Li3NbO4 (space group Pmn2_1, orthorhombic) by r2SCAN -> B/G ratio 2.07, longitudinal acoustic velocity 5.61 km/s, speed of sound (transverse waves) 3.04 km/s, mean sound velocity vm 3.39 km/s, ΘD 452 K, minimum lattice thermal conductivity 1.3 W m-1 K-1
Rb2AgVS4 (space group Fddd, orthorhombic) by r²SCAN+rVV10 -> B/G ratio 2.24, longitudinal acoustic velocity 3.14 km/s, speed of sound (transverse waves) 1.66 km/s, mean sound velocity vm 1.86 km/s, ΘD 183 K, minimum lattice thermal conductivity 0.40 W m-1 K-1
CaMg2Rh2 (space group P4/mbm, tetragonal) by r2SCAN (remark: metallic, and in good metals electrons carry most of the heat) -> B/G ratio 2.15, longitudinal acoustic velocity 5.03 km/s, speed of sound (transverse waves) 2.69 km/s, mean sound velocity vm 3.01 km/s, ΘD 343 K, minimum lattice thermal conductivity 0.85 W m-1 K-1
CaMnNiP2 (space group I-4m2, tetragonal) by r2SCAN (remark: metallic, and in good metals electrons carry most of the heat) -> B/G ratio 1.35, longitudinal acoustic velocity 5.93 km/s, speed of sound (transverse waves) 3.62 km/s, mean sound velocity vm 4.00 km/s, ΘD 480 K, minimum lattice thermal conductivity 1.2 W m-1 K-1
Y3Cu4Ge2Si2 (space group Immm, orthorhombic) by r2SCAN (remark: metallic, and in good metals electrons carry most of the heat) -> B/G ratio 1.40, longitudinal acoustic velocity 5.82 km/s, speed of sound (transverse waves) 3.52 km/s, mean sound velocity vm 3.89 km/s, ΘD 450 K, minimum lattice thermal conductivity 1.1 W m-1 K-1
Ti4VSiSb2 (space group I4/mcm, tetragonal) by r2SCAN (remark: metallic, and in good metals electrons carry most of the heat) -> B/G ratio 1.73, longitudinal acoustic velocity 6.00 km/s, speed of sound (transverse waves) 3.43 km/s, mean sound velocity vm 3.81 km/s, ΘD 442 K, minimum lattice thermal conductivity 1.1 W m-1 K-1
Mn2FeZnC (space group P4/mmm, tetragonal) by r2SCAN (remark: metallic, and in good metals electrons carry most of the heat) -> B/G ratio 1.77, longitudinal acoustic velocity 5.89 km/s, speed of sound (transverse waves) 3.34 km/s, mean sound velocity vm 3.71 km/s, ΘD 484 K, minimum lattice thermal conductivity 1.3 W m-1 K-1
TiFeSn (space group Pnma) by r2SCAN (remark: metallic, and in good metals electrons carry most of the heat) -> B/G ratio 1.76, longitudinal acoustic velocity 4.96 km/s, speed of sound (transverse waves) 2.82 km/s, mean sound velocity vm 3.13 km/s, ΘD 365 K, minimum lattice thermal conductivity 0.90 W m-1 K-1
PdBr2 (space group C2/c, monoclinic) by r²SCAN+rVV10 -> B/G ratio 2.31, longitudinal acoustic velocity 2.16 km/s, speed of sound (transverse waves) 1.13 km/s, mean sound velocity vm 1.27 km/s, ΘD 126 K, minimum lattice thermal conductivity 0.28 W m-1 K-1
GdCr4Al8 (space group I4/mmm, tetragonal) by r2SCAN (remark: metallic, and in good metals electrons carry most of the heat) -> B/G ratio 1.13, longitudinal acoustic velocity 6.81 km/s, speed of sound (transverse waves) 4.34 km/s, mean sound velocity vm 4.77 km/s, ΘD 560 K, minimum lattice thermal conductivity 1.3 W m-1 K-1
Ag3Au3In2 (space group Pmmm, orthorhombic) by r2SCAN (remark: metallic, and in good metals electrons carry most of the heat) -> B/G ratio 5.10, longitudinal acoustic velocity 3.24 km/s, speed of sound (transverse waves) 1.28 km/s, mean sound velocity vm 1.45 km/s, ΘD 164 K, minimum lattice thermal conductivity 0.46 W m-1 K-1
Mg5CuAu6 (space group Immm, orthorhombic) by r2SCAN (remark: metallic, and in good metals electrons carry most of the heat) -> B/G ratio 3.26, longitudinal acoustic velocity 3.53 km/s, speed of sound (transverse waves) 1.65 km/s, mean sound velocity vm 1.86 km/s, ΘD 215 K, minimum lattice thermal conductivity 0.58 W m-1 K-1
CaCoNiSi2 (space group I-4m2, tetragonal) by r2SCAN (remark: metallic, and in good metals electrons carry most of the heat) -> B/G ratio 1.46, longitudinal acoustic velocity 6.67 km/s, speed of sound (transverse waves) 3.99 km/s, mean sound velocity vm 4.42 km/s, ΘD 533 K, minimum lattice thermal conductivity 1.3 W m-1 K-1
ZrNb2Ge2 (space group P4/mbm, tetragonal) by r2SCAN (remark: metallic, and in good metals electrons carry most of the heat) -> B/G ratio 1.63, longitudinal acoustic velocity 6.18 km/s, speed of sound (transverse waves) 3.59 km/s, mean sound velocity vm 3.99 km/s, ΘD 457 K, minimum lattice thermal conductivity 1.1 W m-1 K-1
SrPd (space group Pnma, orthorhombic) by r2SCAN (remark: metallic, and in good metals electrons carry most of the heat) -> B/G ratio 2.15, longitudinal acoustic velocity 3.45 km/s, speed of sound (transverse waves) 1.85 km/s, mean sound velocity vm 2.06 km/s, ΘD 204 K, minimum lattice thermal conductivity 0.44 W m-1 K-1
LaCu6P2 (space group P4/mmm, tetragonal) by r2SCAN (remark: metallic, and in good metals electrons carry most of the heat) -> B/G ratio 2.66, longitudinal acoustic velocity 4.82 km/s, speed of sound (transverse waves) 2.41 km/s, mean sound velocity vm 2.71 km/s, ΘD 329 K, minimum lattice thermal conductivity 0.90 W m-1 K-1
Ta3Nb4Au (space group Pmmm, orthorhombic) by r2SCAN (remark: metallic, and in good metals electrons carry most of the heat) -> B/G ratio 3.45, longitudinal acoustic velocity 4.54 km/s, speed of sound (transverse waves) 2.08 km/s, mean sound velocity vm 2.34 km/s, ΘD 267 K, minimum lattice thermal conductivity 0.71 W m-1 K-1
La3YGe2 (space group Immm) by r2SCAN (remark: metallic, and in good metals electrons carry most of the heat) -> B/G ratio 1.79, longitudinal acoustic velocity 3.95 km/s, speed of sound (transverse waves) 2.23 km/s, mean sound velocity vm 2.48 km/s, ΘD 239 K, minimum lattice thermal conductivity 0.49 W m-1 K-1
Ba2TbSbO6 (space group Fm-3m, cubic) by r2SCAN -> B/G ratio 1.69, longitudinal acoustic velocity 6.03 km/s, speed of sound (transverse waves) 3.46 km/s, mean sound velocity vm 3.85 km/s, ΘD 463 K, minimum lattice thermal conductivity 1.2 W m-1 K-1
Zr2Fe2Ge2C (space group C2/m, monoclinic) by r2SCAN (remark: metallic, and in good metals electrons carry most of the heat) -> B/G ratio 1.77, longitudinal acoustic velocity 6.12 km/s, speed of sound (transverse waves) 3.48 km/s, mean sound velocity vm 3.87 km/s, ΘD 469 K, minimum lattice thermal conductivity 1.2 W m-1 K-1
Heusler LuPd2In by r2SCAN (remark: metallic, and in good metals electrons carry most of the heat) -> B/G ratio 3.00, longitudinal acoustic velocity 3.98 km/s, speed of sound (transverse waves) 1.91 km/s, mean sound velocity vm 2.15 km/s, ΘD 242 K, minimum lattice thermal conductivity 0.62 W m-1 K-1
Hf3Zr2N4 (space group C2/m) by r2SCAN (remark: metallic, and in good metals electrons carry most of the heat) -> B/G ratio 1.83, longitudinal acoustic velocity 6.01 km/s, speed of sound (transverse waves) 3.38 km/s, mean sound velocity vm 3.77 km/s, ΘD 475 K, minimum lattice thermal conductivity 1.3 W m-1 K-1
YPSe4 (space group P-1, triclinic) by r²SCAN+rVV10 -> B/G ratio 1.87, longitudinal acoustic velocity 2.87 km/s, speed of sound (transverse waves) 1.60 km/s, mean sound velocity vm 1.78 km/s, ΘD 177 K, minimum lattice thermal conductivity 0.38 W m-1 K-1
Sr2AuAs2 (space group C2/m, monoclinic) by r²SCAN+rVV10 (remark: metallic, and in good metals electrons carry most of the heat) -> B/G ratio 1.80, longitudinal acoustic velocity 3.81 km/s, speed of sound (transverse waves) 2.15 km/s, mean sound velocity vm 2.39 km/s, ΘD 240 K, minimum lattice thermal conductivity 0.51 W m-1 K-1
VSbTe4 (space group C2/m, monoclinic) by r²SCAN+rVV10 (remark: metallic, and in good metals electrons carry most of the heat) -> B/G ratio 2.24, longitudinal acoustic velocity 2.80 km/s, speed of sound (transverse waves) 1.48 km/s, mean sound velocity vm 1.66 km/s, ΘD 159 K, minimum lattice thermal conductivity 0.33 W m-1 K-1
Ba2NiRhO6 (space group Fm-3m, cubic) by r²SCAN+U -> B/G ratio 1.88, longitudinal acoustic velocity 5.90 km/s, speed of sound (transverse waves) 3.29 km/s, mean sound velocity vm 3.66 km/s, ΘD 465 K, minimum lattice thermal conductivity 1.3 W m-1 K-1
Ti4AlCO2 (space group P6_3/mmc, hexagonal) by r2SCAN (remark: metallic, and in good metals electrons carry most of the heat) -> B/G ratio 1.56, longitudinal acoustic velocity 8.67 km/s, speed of sound (transverse waves) 5.10 km/s, mean sound velocity vm 5.65 km/s, ΘD 746 K, minimum lattice thermal conductivity 2.1 W m-1 K-1
SrCaIr2N2 (space group P-4m2, tetragonal) by r2SCAN (remark: metallic, and in good metals electrons carry most of the heat) -> B/G ratio 2.08, longitudinal acoustic velocity 4.87 km/s, speed of sound (transverse waves) 2.64 km/s, mean sound velocity vm 2.94 km/s, ΘD 337 K, minimum lattice thermal conductivity 0.84 W m-1 K-1
AgNiAuO4 (space group Imma, orthorhombic) by r²SCAN+U -> B/G ratio 5.18, longitudinal acoustic velocity 4.58 km/s, speed of sound (transverse waves) 1.80 km/s, mean sound velocity vm 2.03 km/s, ΘD 262 K, minimum lattice thermal conductivity 0.85 W m-1 K-1
HfRhSn (space group P-62m, hexagonal) by r2SCAN (remark: metallic, and in good metals electrons carry most of the heat) -> B/G ratio 2.71, longitudinal acoustic velocity 4.52 km/s, speed of sound (transverse waves) 2.25 km/s, mean sound velocity vm 2.52 km/s, ΘD 283 K, minimum lattice thermal conductivity 0.71 W m-1 K-1
Ca2AgN (space group Cmcm, orthorhombic) by r2SCAN (remark: metallic, and in good metals electrons carry most of the heat) -> B/G ratio 1.66, longitudinal acoustic velocity 4.88 km/s, speed of sound (transverse waves) 2.82 km/s, mean sound velocity vm 3.13 km/s, ΘD 343 K, minimum lattice thermal conductivity 0.79 W m-1 K-1
C4H14ClErO9 (space group C2/c, monoclinic) by r²SCAN+rVV10 -> B/G ratio 2.22, longitudinal acoustic velocity 4.62 km/s, speed of sound (transverse waves) 2.45 km/s, mean sound velocity vm 2.74 km/s, ΘD 389 K, minimum lattice thermal conductivity 1.2 W m-1 K-1